According to r2SCAN+rVV10, the reaction La-O + H2O → La-OH + H-O of one molecule with one La-O bond in amorphous LaAlO3 (at one 2.67 Å bond picked as typical, with the attacked La bonded to 7 O, and the leaving O to 1 Al and 3 La at angles of 100°, 102° and 103° to the bond, in the product) (remark: a learned potential made the glass; other bonds change too; the molecule falls apart with no barrier) has a La(attacked)–O(leaving) distance of 4.26 Å, a La–O_mol distance at the attacked La of 2.83 Å, a separation of the migrating hydrogen from the molecule-derived oxygen of 3.40 Å and a leaving O–transferred H separation of 0.99 Å. According to r2SCAN+rVV10, the reaction La-O + HF → La-F + H-O of one molecule with one La-O bond in La<sub>2</sub>Si<sub>2</sub>O<sub>7</sub> glass (at one 2.45 Å bond picked as typical, with the attacked La bonded to 7 O, and the leaving O to 1 Si and 2 La at angles of 97° and 145° to the bond, in the product) (remark: a learned potential made the glass; other bonds change too; the molecule falls apart with no barrier) has a La(attacked)–O(leaving) distance of 3.79 Å, a La–F_mol distance at the attacked La of 2.39 Å, a separation of the migrating hydrogen from the molecule-derived fluorine of 2.17 Å and a leaving O–transferred H separation of 1.00 Å.